Calculated properties

r²SCAN+rVV10 run on cluster of 5 Zn atoms on Cu(111), lowest-energy non-flat-lying structure finished: shortest Zn-Zn bond length in the cluster = 2.48 Å, nearest-neighbour distance to surface Cu = 2.41 Å, sum of the Bader charges of the cluster atoms = 0.57 e, cluster net spin magnetic moment from Hirshfeld analysis = 0.0 Bohr magnetons, metal–support adhesion energy of the whole cluster, with the free cluster held in its adsorbed shape (positive if bound) = 6.86 eV
r²SCAN+rVV10 run on cluster of 4 zinc atoms on the otherwise adsorbate-free (110) face of rutile TiO2, lowest-energy non-flat-lying structure (remark: depends on the slab's thickness) finished: shortest Zn-Zn bond length in the cluster = 2.37 Å, nearest-neighbour distance to surface O = 2.04 Å, sum of the Bader charges of the cluster atoms = 1.48 e, cluster net spin magnetic moment from Hirshfeld analysis = 0.0 Bohr magnetons, metal–support adhesion energy of the whole cluster, with the free cluster held in its adsorbed shape (positive if bound) = 3.63 eV
r²SCAN+rVV10 run on Zn 5-mer on Si(111) with a complete CH3 termination of one CH3 on every top Si atom, lowest-energy 2D structure, lying flat finished: shortest Zn-Zn bond length in the cluster = 2.66 Å, nearest-neighbour distance to surface H = 2.86 Å, sum of the Bader charges of the cluster atoms = 0.06 e, cluster net spin magnetic moment from Hirshfeld analysis = 0.0 Bohr magnetons, metal–support adhesion energy of the whole cluster, with the free cluster held in its adsorbed shape (positive if bound) = 0.70 eV
r²SCAN+rVV10 run on Zn_4 on clean TiC(100), lowest-energy non-flat-lying structure finished: shortest Zn-Zn bond length in the cluster = 2.36 Å, nearest-neighbour distance to surface C = 1.99 Å, sum of the Bader charges of the cluster atoms = 0.63 e, cluster net spin magnetic moment from Hirshfeld analysis = 0.0 Bohr magnetons, metal–support adhesion energy of the whole cluster, with the free cluster held in its adsorbed shape (positive if bound) = 3.89 eV